[PBEsol] rhombohedral MgGa2PbO6 [R-3, rhombohedral], at 3 GPa: reciprocal of the direction-averaged inverse hole effective mass = 2.282 m0
[WC] orthorhombic Ni4SiGe3 [Pmn21, orthorhombic], -3% uniaxial strain along [001]: electronic density of states near the Fermi level (within about 0.4 eV) = 0.288 states/eV per atom
[PBE] kesterite CZTS, +1.5% uniaxial strain along [001]: energy relative to the unstrained structure = 0.721 meV atom⁻¹, uniaxial stress (tension positive) = 0.756 GPa
[PBE] Sn3Se5S, two-dimensional structure (remark: doubtful): ionization potential = 6.09 eV
[SevenNet-0 (machine-learned potential)] rhombohedral CdPtF6 [R-3m, rhombohedral]: softest optical mode frequency at q = 0 (negative if unstable) = -28.33 cm⁻¹
[PBE] LiRhPtBi [F-43m], at 9 GPa (remark: doubtful: the average over energy may be far from the value at the Fermi level itself, and can even change the other way): electronic density of states near the Fermi level (within about 0.2 eV) = 0.889 states/eV per atom
[PBE] monoclinic SnGe3SeTe3 [Cm, monoclinic], +1% biaxial strain in the (001) plane: longest Te bond length in the first coordination shell = 3.247 Å, strain component in the direction normal to (001) = -0.659 %
[PBEsol] orthorhombic Ti2WGe6 [C222, orthorhombic], -1.5% biaxial strain in the (001) plane: electronic density of states near the Fermi level (within about 0.2 eV) = 0.313 states/eV per atom, energy relative to the unstrained structure = 7.986 meV atom⁻¹, mean in-plane normal stress in the tension-positive convention = -5.658 GPa
[WC] PtNiGeSi [Pm], +3% biaxial strain in the (001) plane: electronic density of states near the Fermi level (within about 0.2 eV) = 0.332 states/eV per atom
[PET-MAD-S 1.6+D3(BJ) (machine-learned potential)] PbCdSe2 [P3m1]: E_f = -0.56 eV atom⁻¹
[PW91+SOC] NaPF6 [Fm-3m]: theoretical direct gap Eg,dir = 7.225 eV
[BLYP] orthorhombic Fe2Tl [Cmmm, orthorhombic] (remark: not the ground state): electronic density of states near the Fermi level (within about 0.4 eV) = 0.921 states/eV per atom, maximum site-projected spin moment = 2.290 μB
[MEAM (force field)] alpha-titanium, +1% uniaxial strain along [1-100] (remark: without LO-TO splitting): highest phonon wavenumber at q = 0 (without LO–TO splitting) = 256 cm⁻¹
[PBE0@PBE] tetragonal NaLaHfSnO6 [I-4, tetragonal]: theoretical direct gap Eg,dir = 6.974 eV
[HSE06] orthorhombic tin monoxide [Pmn21, orthorhombic]: theoretical direct gap Eg,dir = 2.759 eV; vs measured: SnO (P4/nmm): smallest direct gap 2.5 eV
[PBEsol] LiScAuSn [F-43m] (remark: without LO-TO splitting): highest phonon wavenumber at q = 0 (without LO–TO splitting) = 340 cm⁻¹
[PBEsol] alpha-lead fluoride [Pnma, orthorhombic], -0.5% biaxial strain in the (010) plane: reciprocal of the direction-averaged inverse hole effective mass = 1.673 m0, energy relative to the unstrained structure = 0.185 meV atom⁻¹, mean in-plane normal stress in the tension-positive convention = -0.400 GPa
[PBEsol] tetragonal BaCaMn2Bi4 [P4mm, tetragonal], +2% biaxial strain in the (100) plane, other dimensions held (remark: not the ground state): total magnetic moment per atom = 0.99 μ_B/atom
[MACE-MPA-0 (machine-learned potential)] LiAsO2 [R-3m]: softest optical mode frequency at q = 0 (negative if unstable) = -206.2 cm⁻¹
[AM05] B2 WMo [Pm-3m] (remark: without LO-TO splitting): highest phonon wavenumber at q = 0 (without LO–TO splitting) = 192 cm⁻¹
[PBEsol] Sr2SnTiO6 [Pmm2]: atomic volume = 12.7 Å³/atom
[PBE+D3(BJ)] LiSbO2 [P3m1], at 1 GPa (remark: doubtful): electron effective mass m* = 1.71 m0
[PBE0] GeSc2Se2Te2 [Imm2]: theoretical direct gap Eg,dir = 1.615 eV
[MACE-MPA-0 (machine-learned potential)] tetragonal Cs2RbTaSe8 [I-42m, tetragonal] (remark: doubtful: it relaxed to a cell whose proportions differ from the given one's by over 8%; without LO-TO splitting): highest phonon wavenumber at q = 0 (without LO–TO splitting) = 276 cm⁻¹